With RPBE, we obtain for an O vacancy near the interface of SiO2 on Si0.5Ge0.5(001) strained to Si (2.0 Å into the amorphous SiO2 from interface 1, total charge 0, reaction: Si-Si + HF → Si-F + H-Si) (remark: one path at one site in one model; an end point may not be fully relaxed; the path dips below its end; the products have a lower arrangement; not checked against measurements) a final-state energy, E_FS, with the bare neutral site and HF in the gas phase as the energy zero of 0.03 eV.